DFT results

substitutional N at the O site in a-InGaZnO with In:Ga:Zn = 5:1:3, host O site with Ga/Zn/In/In neighbours originally at 1.92/2.14/2.26/2.28 Å / hybrid DFT (HSE06) (remark: a learned potential made the glass; not checked against measurements, and a related check on crystals missed; a single hole may be bound too weakly; one site in one model) / correlation energy U including structural relaxation -1.07 eV
substitutional N on the O site in amorphous In-Zn-O (In:Zn = 2:1), in place of an O atom that was bonded to four In atoms at 2.13, 2.17, 2.18 and 2.24 Å / HISS (remark: a learned potential made the glass; not checked against measurements, and a related check on crystals missed; a single hole may be bound too weakly; one site in one model) / correlation energy U including structural relaxation -0.38 eV
substitutional N at the O site in a-InGaZnO with In:Ga:Zn = 10:1:1, O site originally coordinated by three In atoms at 2.09, 2.15 and 2.18 Å / hybrid DFT (HSE06) (remark: a learned potential made the glass; not checked against measurements, and a related check on crystals missed; a single hole may be bound too weakly; one site in one model) / correlation energy U including structural relaxation 0.35 eV
V_O defect in the interface region of a-HfO2 on a-In3GaZn2O8, layer: amorphous In3GaZn2O8, distance from interface 1: 1.7 Å, bonded atoms: 1 Ga + 2 In + 1 Zn / HISS (remark: one site in one model; a nearby site is lower; a lower state of another sort isn't counted; a lower structure may be missing; the same calculation in HSE06 missed its lab check) / effective Hubbard correlation energy U of the defect at charge +1 -0.83 eV